Within PBE0-D3(BJ)/SMD//B3LYP-D4 with 12 explicit outer waters, the aqueous half-reaction [RuO2(OH)(H2O)2]⁺ + H2O + 2 H⁺ + 2 e⁻ ⇌ [Ru(OH)3(H2O)3]⁺ (remark: the method's mean absolute error on like measurements is 0.19 V; a closed shell was kept, though an open one is lower) is found to have a standard reduction potential E° versus the standard hydrogen electrode of 1.27 V.
the gas-phase ion-pair formation e⁻ + SnOI → SnO⁺ + I⁻ + e⁻ was studied in ωB97M-V//ωB97X-D3(BJ) (remark: not checked against measurements), where its 0 K thermochemical threshold energy equals 7.27 eV.
Within B3LYP-D4/C-PCM with no outer waters, [Zn(C2H2N3)(H2O)5]⁺ in aqueous solution (octahedral, singlet, ligand bound by 1 ring N; ligand, in any protonation state: 1,2,4-triazole) is found to have a d(Zn–N_ring) of 2.038 Å, a minimum Zn–O(H2O) bond distance of 2.144 Å and a length of the longest zinc–water bond of 2.195 Å.
N on O's site next to interstitial H in wurtzite ZnO [P63mc] (charge 0, Cs symmetry, local vibrational mode: the 3rd highest of 3, a bend or wag of H across its bond to N) was studied in r2SCAN, where its harmonic ¹⁴N → ¹⁵N isotope shift for the defect N atom equals -0.8 cm-1.
Within optB88-vdW//r²SCAN+rVV10, the reaction O-[C4H12NSi]* + WF6 → O-WF5* + [C4H12NSi]F at a full inhibitor layer of bis(dimethylamino)dimethylsilane (bound by SiMe2(NMe2)2 + H* → SiC4H12N* + C2H7N; 1.8 per nm²) on amorphous Al2O3 surface with an OH density of 7.2 nm⁻² (1.11 nm² surface unit cell) (remark: not checked against measurements; one patch of a glass that a learned potential made; the slab has a lower form) is found to have an energy change of reaction from isolated reactants to adsorbed products of -1.21 eV and a reaction energy from the separated reactants to the separated products of -0.45 eV.
Within HISS, interstitial H in amorphous In-Ga-Zn oxide (In:Ga:Zn = 2:1:2) (remark: a learned potential made the glass; not checked against measurements; some of its traps are shallow in r2SCAN, and may ionise in a larger cell) is found to have a σ[E(OH + 2 adjacent trapped e⁻) − E(hydride)] across sites for q = -1 of 0.37 eV.
Within r²SCAN+rVV10, Si-doped t-ZrO2 (P42/nmc, 6.25% Si on cation sites) (on a (111) polar-phase template at 0% epitaxial strain, in its own energetically favored orientation, one Zr30Si2O64 quasirandom configuration) is found to have a volumetric mass density of 5.883 g/cc and an effective infrared-active mode frequency of 210 cm-1.
Within r2SCAN, monoclinic P21/c ZrO2 with 3.12% cation-site Ni doping and 1.56% of O sites vacant for charge compensation (stress-free, Zr31NiO63 SQS supercell, one configuration) (remark: not checked against measurements) is found to have a minimum pseudocubic lattice parameter of 5.157 Å, an intermediate pseudo-cubic cell parameter of 5.208 Å and a longest pseudocubic lattice parameter of 5.338 Å.
The (F_i + H_i) complex in zinc-blende SiGe (an ordered alloy, charge 0, C3v symmetry, local vibrational mode: the 5th highest of 5, in a phonon gap) was studied in r2SCAN (remark: its lab check passed, but had no case like this), where its change in harmonic wavenumber when one silicon-28 atom 1.70 Å from the defect's fluorine is replaced by silicon-30 equals -3.6 cm-1.
Within harmonic transition-state theory on optB88-vdW//rev-vdW-DF2, the dissociation of adsorbed CH3CH2CHC into adsorbed CH3CHCHC and H on the Al/Ir-terminated IrAl(110) surface (remark: the same calculation in rev-vdW-DF2 missed its lab check on barriers) is found to have a log10 of the forward rate constant in s⁻¹ at 200 °C of 6.5, a log10 of the forward rate constant in s⁻¹ at 300 °C of 7.5, a log10 of the forward rate constant in s⁻¹ at 400 °C of 8.3 and a log10 of the site-normalized backward rate constant in s⁻¹ at unit coverages, 300 °C of 8.4.
LaPd [Cmcm, orthorhombic] was studied in r²SCAN + Boltzmann transport (remark: this method missed its lab check), where its a-axis phonon-limited resistivity at 673 K equals 55.4 μΩ-cm, its phonon-limited electrical resistivity along b at 673 K equals 70.4 μΩ-cm, its phonon-limited electrical resistivity along c at 673 K equals 40.8 μΩ-cm and its ρ_ph,avg at 673 K (average over directions) equals 52.9 μΩ-cm.
Within optB88-vdW//rev-vdW-DF2, the loss of one H atom from a ligand of adsorbed Rh(acac)2 yielding Rh(CH3C(O)CHC(CH2)O)(acac)* and H* on Rh(111) (acac: acetylacetonate) (remark: the same calculation in rev-vdW-DF2 missed its lab check) is found to have a forward barrier E_a,fwd, referenced to the adsorbed reactant of 0.47 eV.
An In atom (neighbours O at 2.02, 2.11, 2.11, 2.18 and 2.34 Å; nearest metal Ga at 2.90 Å; 2.34 Å from the defect) at an O vacancy (charge +1; the missing O was bonded to 3 In and 1 Zn; nearest metals Zn at 1.8 Å, In at 2.0 Å, In at 2.3 Å, In at 2.5 Å and Ga at 3.6 Å) in InGaZnO4 with an amorphous structure was studied in r2SCAN (remark: not checked against measurements; a learned potential made the glass; this method's Ga and In couplings were 30 to 70% too small in two measured radicals; the isotropic part lacks core polarization; this form is never the stable one in HSE06), where its isotropic part of the ¹¹⁵In hyperfine tensor equals 265 MHz, its ¹¹⁵In HFCC (smallest-magnitude principal component) equals 250 MHz, its A_mid(¹¹⁵In) (hyperfine principal value of intermediate magnitude) equals 251 MHz and its largest-magnitude eigenvalue of the In-115 hyperfine matrix equals 294 MHz.
The point defect Ru_i in hafnon (hafnium silicate) was studied in HSE06 (remark: a lower state may be missing; less sure for a partly filled d or f shell; the host's gap may be too narrow; this method missed its lab check), where its trap level E_t − E_v (4+/3+) equals 0.46 eV, its trap depth E_c − E_t (4+/3+) equals 6.76 eV, its trap level E_t − E_v (3+/2+) equals 1.68 eV, its trap depth E_c − E_t (3+/2+) equals 5.53 eV, its trap level E_t − E_v (2+/1+) equals 3.99 eV and its trap depth E_c − E_t (2+/1+) equals 3.23 eV.
Within r2SCAN, the point defect H_i in baddeleyite-type hafnium oxide (charge state +1) is found to have a Bader effective charge of an individual O atom at a distance of 1.0 Å from the defect center of -1.34 e, a Bader effective charge of an individual O atom at a distance of 1.9 Å from the defect center of -1.31 e, a Bader effective charge of an individual O atom at a distance of 2.3 Å from the defect center of -1.36 e, a Bader effective charge of an individual Hf atom at a distance of 2.3 Å from the defect center of 2.64 e, a Bader effective charge of an individual O atom at a distance of 2.5 Å from the defect center of -1.36 e and a Bader effective charge of an individual Hf atom at a distance of 2.6 Å from the defect center of 2.65 e.
Within scalar-relativistic PBE0, a neutral Ti atom interacting with a neutral Au atom in vacuum (lowest-lying state found, measured from the free-atom dissociation limit) (remark: not checked against measurements) is found to have an interatomic potential at 2.2 Å of -2.115 eV.
Within HISS, the point defect Pt_i in 4H-silicon carbide (total magnetization (μB): 1 for q = +1, 0 for q = 0) (remark: such values missed their lab check) is found to have a relaxation energy in charge state +1, from the equilibrium geometry of charge state 0 of 0.54 eV, a S (q = +1, from the q = 0 geometry) of 20, an effective mode energy in charge state +1, one-dimensional +1/0 configuration coordinate of 24 meV, a relaxation energy in charge state 0, from the equilibrium geometry of charge state +1 of 0.89 eV, a S (q = 0, from the q = +1 geometry) of 19 and an effective mode energy in charge state 0, one-dimensional +1/0 configuration coordinate of 45 meV.
Within HISS, the point defect V_N in beta-silicon nitride (at the N site with 3 Si neighbors (average distance 1.73 Å), spin moment 1 μB in the +2 charge state and 0 μB in the +1 charge state) (remark: one charge is never the lowest (negative U); such barriers missed their lab check, and real ones can be far lower) is found to have a classical barrier for hole capture at charge state +1 (configuration-coordinate diagram) of 0.14 eV and a Marcus barrier for hole capture in charge state +1 of 0.14 eV.
Within PBEsol, B at the (11-24)[1-100] symmetric tilt grain boundary in hcp Ru (one solute atom per 0.65 nm²) (remark: only its sign in r2SCAN was checked against measurements) is found to have a Rice-Wang strengthening energy per solute atom (positive = strengthening, negative = embrittling), solute left at its as-cleaved site of 0.48 eV.
Within r²SCAN with semicore states, a Ga atom (bonded to 5 O at 1.90 to 1.97 Å) (the lower in coupling of 2 such) in Ga2O3 with an amorphous structure (quenched structure 2, no defects) (remark: such values missed their lab check; a learned potential made the glass) is found to have a NQCC C_Q for Ga-71 of 17.7 MHz.
Sr-site-substituted SrTiO3 in the perovskite structure (4 Ca per 8 f.u.) (one quasi-random cell, (001) film at +3% biaxial strain, space group Pm, pseudocubic axes a ≤ b, single domain at 0 K and fixed strain) was studied in r²SCAN+rVV10 with PBEsol's Born charges and ε∞ (remark: this method missed its lab check; the perovskite cell's tilts and polarity may come from its cation order; for one orientation of the dopants; the cell is polar, so this may be a frozen ferroelectric's response; omits the quantum motion that keeps real SrTiO3 non-polar), where its out-of-plane dielectric constant between fields of ±1 MV/cm equals 46.8, its electric-field-induced polarisation normal to the film plane at 1 MV/cm equals 4.06 μC/cm2 and its volumetric energy storage density (ESD) at 1 MV/cm applied across the film thickness equals 2.02 J/cm³.
Within r²SCAN+rVV10//rev-vdW-DF2, the reaction SiH4* + Br* → SiH3* + HBr* on Si-terminated C49-TiSi2(021) (axes a < c < b) (remark: not checked against measurements) is found to have a reaction energy with each species adsorbed separately of 0.61 eV.
Within rev-vdW-DF2 with spin-orbit coupling, a rhombohedral-stacked WS2 bilayer in the AbA BcB configuration (stacking listed bottom to top, anions in uppercase) (remark: not checked against measurements) is found to have a K-point splitting of the top two valence bands of 69 meV and an average electrostatic potential at the top-layer atoms relative to the bottom-layer atoms of -59.5 mV.
Within PBEsol, Ga-doped antipolar orthorhombic Pbca Hf0.5Zr0.5O2 with 6.25% Ga on the cation sites and 1.56% charge-compensating O vacancies on the O sites (on a (111) polar-phase template at +3% epitaxial strain, in its own energetically favored orientation, one Hf15Zr15Ga2O63 quasirandom configuration) (remark: not checked against measurements) is found to have an energy with respect to the monoclinic-phase film of 48.7 meV per formula unit.
Within ωB97X-D3(BJ), the gas-phase ligand exchange Rh(acac)(cod) + Si2H6 → RhH(cod) + CH3C(O)CHC(CH3)OSiH2SiH3 (acac: acetylacetonate, cod: 1,5-cyclooctadiene) is found to have a R_Rh–O (reacting bond in reactant 1) of 2.05 Å, a Mayer bond order of the first reactant's reacting rhodium–oxygen bond of 0.70, a Hirshfeld atomic charge on rhodium in reactant 1 of 0.34 e, a second reactant's reacting Si–H bond length of 1.49 Å, a Mayer bond index for the Si-H bond that reacts in the second reactant of 0.95 and a Hirshfeld charge of the reacting Si atom in the second reactant of 0.2 e.
The removal of one surface atom as CF(g) on originally adsorbate-free diamond(100) with rows of non-buckled dimers in 2×1 order, with 2.0 F nm⁻² added by adsorption (surface unit cell of 1.01 nm²) was studied in RPBE//r²SCAN+rVV10 (remark: not checked against measurements; an upper bound; its electronic state is in doubt; r2SCAN+rVV10's magnetism here may be an artefact), where its ΔE_removal at the most favorable site found, with any ligands drawn from the surface equals 7.69 eV.
dissociative electron attachment to gas-phase As(O)H2 yielding H⁻ and As(O)H was studied in B2GP-PLYP-D3(BJ)//ωB97X-D3(BJ) (remark: not checked against measurements), where its 0 K thermochemical threshold energy equals 0.90 eV.
Within r²SCAN+rVV10, an antiparallel bilayer of SnSe2 in AbC AcB stacking (under a vertical pressure of 4 GPa, sites lettered from the bottom, anions in capitals) (remark: not checked against measurements) is found to have a vertical separation between the closest atomic planes of neighboring layers of 2.630 Å, an electrostatic potential of the top vacuum region relative to the bottom one of 50.3 mV, an interlayer shear phonon frequency with the layers treated as rigid of 27.9 cm-1, a rigid-layer breathing mode frequency of 45.4 cm-1, an average electrostatic potential at the top-layer atoms relative to the bottom-layer atoms of 52.9 mV and a 2D electron density lost by the bottom layer to the top layer of -1.70 ×10¹² cm⁻².
layered hexagonal (held flat) AlN with Hf on 12.5% of the cation sites and compensating vacancies on 4.17% of the cation sites (stress-free, one quasi-random Al40Hf6N48 cell) was studied in HSE06 on r²SCAN+rVV10 geometries (remark: this method missed its lab check), where its calculated band gap (counting any defect levels) equals 3.67 eV.
Within HISS, Si interstitial near the SiO2/Si3N4 interface (6.6 Å into the amorphous Si3N4 from interface 2, bonded to 4 N at charge +4, bonded to 1 H + 2 N + 1 Si at charge -2, Fermi level at the VBM of amorphous Si3N4, against Si) (remark: one site in one model; probably a metastable form; the defect moves or rebonds away from this site; not checked against measurements) is found to have a formation energy, charge state +1 of -1.96 eV.
Within r²SCAN ΔSCF, the point defect As_Al in B3 aluminum arsenide (charge +2, atom: As with 4 As at 2.48 Å, part of the defect) (remark: such values missed their lab check; less sure, as charge may have moved towards the hole) is found to have a ΔBE(As 3d) vs. defect-free bulk of 2.89 eV and a core-hole screening component of the arsenic 3d XPS chemical shift vs. the defect-free crystal of -0.46 eV.
Within ωB97M-V//ωB97X-D3(BJ), the gas-phase ion-pair formation e⁻ + SnMe2(OMe)2 → SnMe(OMe)2⁺ + CH3⁻ + e⁻ (remark: not checked against measurements) is found to have a 0 K thermochemical threshold energy of 9.87 eV.